* bare Ir(111), ordered monolayer of the thiol C6H6S (R-SH → RS* + ½ H2, R = phenyl), 3.93 molecules per nm², 2 per cell: rev-vdW-DF2 (remark: not checked against measurements) work function of the uncoated surface 5.80 eV
* bare WC(0001), ending in W, ordered monolayer of the carboxylic acid C19H38O2 (R-COOH → RCOO* + ½ H2, R = octadecyl), surface density 3.9 molecules per nm², 2 in each cell: r2SCAN+rVV10 on rev-vdW-DF2 geometries (remark: not checked against measurements) work function of the uncoated surface 5.15 eV
* bare RuO2(110), ordered monolayer of the phosphonic acid C12H27O3P (R-PO(OH)2 → RPO3H* + H*, R = dodecyl, H* on a surface anion), 3.4 molecules per nm², 2 per cell: rev-vdW-DF2 (remark: not checked against measurements; r2SCAN+rVV10's magnetism here may be an artefact) work function of the uncoated surface 5.68 eV
* bare Al(111), ordered monolayer of the phosphonic acid C6H2F5O3P (R-PO(OH)2 → RPO3H* + ½ H2, R = pentafluorophenyl), 3.63 molecules per nm², 2 per cell: BEEF-vdW on rev-vdW-DF2 geometries (remark: not checked against measurements) work function of the uncoated surface 4.28 eV
* bare Ag(111), ordered monolayer of the thiol C11H25NS (R-SH → RS* + ½ H2, R = 11-aminoundecyl), 5.56 molecules per nm², 2 per cell: BEEF-vdW on rev-vdW-DF2 geometries (remark: not checked against measurements) work function of the uncoated surface 4.65 eV
* bare Rh(111), ordered monolayer of the phosphonic acid C11H23O3P (R-PO(OH)2 → RPO3H* + ½ H2, R = undec-10-enyl), 4.02 molecules per nm², 1 per cell: optB88-vdW on rev-vdW-DF2 geometries (remark: not checked against measurements; noisy by about 0.05 eV) work function of the uncoated surface 5.47 eV
* Ta-terminated (0001) face of θ-TaN, ordered monolayer of the phosphonic acid C12H27O3P (R-PO(OH)2 → RPO3H* + ½ H2, R = dodecyl), surface density 3.36 molecules per nm², 1 in each cell: BEEF-vdW on rev-vdW-DF2 geometries (remark: not checked against measurements) work function of the uncoated surface 5.25 eV
* bare Pt(111) substrate, ordered monolayer of the sulfonic acid C18H38O3S (R-SO3H → RSO3* + ½ H2, R = octadecyl), surface density 4.28 molecules per nm², 2 in each cell: rev-vdW-DF2 (remark: not checked against measurements) work function of the uncoated surface 5.98 eV
* bare Au(111) substrate, ordered monolayer of the phosphonic acid C7H9O3P (R-PO(OH)2 → RPO3H* + ½ H2, R = benzyl), surface density 4.58 molecules per nm², 2 in each cell: optB88-vdW on rev-vdW-DF2 geometries (remark: not checked against measurements; noisy by about 0.05 eV; without the herringbone reconstruction) work function of the uncoated surface 5.50 eV
* bare Ti(0001) substrate, ordered monolayer of the carboxylic acid C13H26O2 (R-COOH → RCOO* + ½ H2, R = dodecyl), surface density 4.49 molecules per nm², 1 in each cell: BEEF-vdW on rev-vdW-DF2 geometries (remark: not checked against measurements; r2SCAN+rVV10's magnetism here may be an artefact) work function of the uncoated surface 4.54 eV
* bare RuAl(110), ordered monolayer of the thiol C6H5F9S (R-SH → RS* + ½ H2, R = 1H,1H,2H,2H-perfluorohexyl), 2.28 molecules per nm², 2 per cell: optB88-vdW on rev-vdW-DF2 geometries (remark: not checked against measurements; r2SCAN+rVV10's magnetism here may be an artefact; noisy by about 0.05 eV) work function of the uncoated surface 4.93 eV
* bare ZrN(100) surface, ordered monolayer of the phosphonic acid C6H7O3P (R-PO(OH)2 → RPO3H* + ½ H2, R = phenyl), surface density 4.77 molecules per nm², 2 in each cell: optB88-vdW on rev-vdW-DF2 geometries (remark: not checked against measurements; noisy by about 0.05 eV) work function of the uncoated surface 2.72 eV
* bare NiAl(110) surface, ordered monolayer of the phosphonic acid C10H6F17O3P (R-PO(OH)2 → RPO3* + H2, R = 1H,1H,2H,2H-perfluorodecyl), surface density 2.89 molecules per nm², 1 in each cell: optB88-vdW on rev-vdW-DF2 geometries (remark: not checked against measurements; noisy by about 0.05 eV) work function of the uncoated surface 4.90 eV
* bare Ta(110) substrate, ordered monolayer of the carboxylic acid C7HF5O2 (R-COOH → RCOO* + ½ H2, R = pentafluorophenyl), surface density 4.35 molecules per nm², 2 in each cell: optB88-vdW on rev-vdW-DF2 geometries (remark: not checked against measurements; noisy by about 0.05 eV) work function of the uncoated surface 4.99 eV
* bare Cu(110), ordered monolayer of the amine C18H39N (R-NH2 → RNH2*, R = octadecyl), 3.72 molecules per nm², 1 per cell: rev-vdW-DF2 (remark: not checked against measurements) work function of the uncoated surface 4.73 eV
* bare CoSi2(111), ending in a Si-Co-Si trilayer, ordered monolayer of the thiol C8H18S (R-SH → RS* + ½ H2, R = octyl), surface density 5.47 molecules per nm², 2 in each cell: optB88-vdW on rev-vdW-DF2 geometries (remark: not checked against measurements; noisy by about 0.05 eV) work function of the uncoated surface 5.31 eV